Calculated properties

rutile TiO2 with 2 Al for Ti and 1 O vacancy in 8 formula units, one quasi-random cell, stress-free by r2SCAN+rVV10 (remark: not checked against measurements) => energy relative to 0.75 rutile TiO2 + 0.125 corundum Al2O3 242.9 meV per formula unit